DFT results

r2SCAN meta-GGA gives W [Pm-3n] (A15 structure, in shear on (011) along [100], other stresses relaxed) a d(W–W) (most elongated W–W bond, shear strain γ = 0%) of 2.823 Å, a d(W–W) (most elongated W–W bond, shear strain γ = 1.4%) of 2.836 Å, a d(W–W) (most elongated W–W bond, shear strain γ = 3.5%) of 2.855 Å, a d(W–W) (most elongated W–W bond, shear strain γ = 7%) of 2.887 Å, a d(W–W) (most elongated W–W bond, shear strain γ = 10.5%) of 2.920 Å and a d(W–W) (most elongated W–W bond, shear strain γ = 14%) of 2.952 Å.